First-principles data

Formula & Symmetry & System & Theory & Remark & Theoretical widest gap near the Fermi level [eV] & Theoretical gap between filled and empty levels [eV] \\
\hline
cubic RbMgCl$_{3}$ & Pm$\bar{3}$m & Cu atom occupying a Mg lattice site, substituted fraction x = 1/7 & DFT-r2SCAN & doubtful: the run may have ended in a false, metastable or unconverged electronic or spin state & 4.042 & 0.000 \\
triclinic Ge$_{8}$S$_{3}$Se$_{5}$ & P1 & neutral S vacancy (site 1 of 2), 32-atom supercell & PBE0 & - & 1.392 & 1.392 \\
CdI2-type SiS2 & P-3m1 & Cd substituting for Si, 1 in 9 & DFT-HSE06 & - & 1.551 & 0.000 \\
rhombohedral InAl$_{3}$P$_{4}$ & R3m & Ti atom occupying an In lattice site, substituted fraction x = 1/4 & DFT-r2SCAN & - & 1.179 & 0.000 \\